Computed values

DFT-PBE predicts that ScRh2Sb (scandium rhodium antimonide) [Fm-3m] has a mass density of 9.16 g cm⁻³, a decomposition energy (negative if stable) of -21 meV atom⁻¹, a cohesive energy E_c of 5.33 eV per atom and a DOS at E_F of 1.02 per eV per atom.
DFT (r2SCAN) predicts that CaC2-type lutetium dicarbide has a mass density of 8.67 g cm⁻³, a decomposition energy (negative if stable) of 102 meV atom⁻¹, a cohesive energy E_c of 6.83 eV per atom and a DOS at E_F of 0.22 per eV per atom. Measurements on LuC2 (I4/mmm) find a density of 8.73 g/cm³.
DFT (r2SCAN) predicts that Mg2MnO3 (magnesium manganese oxide) [I4/mmm] has a mass density of 4.25 g cm⁻³, a decomposition energy (negative if stable) of 38 meV atom⁻¹ and a cohesive energy E_c of 5.11 eV per atom.
DFT (r2SCAN) predicts that AgBiF4 [I41/amd] has a mass density of 7.18 g cm⁻³, a decomposition energy (negative if stable) of 16 meV atom⁻¹ and a cohesive energy E_c of 3.56 eV per atom.